We ran r2SCAN+rVV10 on OH on α-cristobalite SiO<sub>2</sub>(101) with 4.9 single silanols per nm² (undissociated, 0.61 molecules/nm²) (remark: this method missed its lab check) and found that its adsorption energy (negative if bound) is -0.58 eV.
We ran harmonic transition-state theory on r2SCAN+rVV10//rev-vdW-DF2 on the formation of MoO<sub>2</sub>(NH)Br* and HBr* from MoO<sub>2</sub>(NH)Br<sub>2</sub>* and H* on the (001) facet of β-Mo<sub>2</sub>N terminated by both molybdenum and nitrogen (remark: the same calculation in rev-vdW-DF2 missed its lab check on barriers; close to its periodic image, so may depend on the cell's size; only an estimate, as no saddle converged) and found that its log10 of the forward rate coefficient in s⁻¹ per surface site at 200 °C, for unit coverages of the reactants is -4.1, its log10 of the forward rate coefficient in s⁻¹ per surface site at 300 °C, for unit coverages of the reactants is -0.9 and its log10 of the forward rate coefficient in s⁻¹ per surface site at 400 °C, for unit coverages of the reactants is 1.3.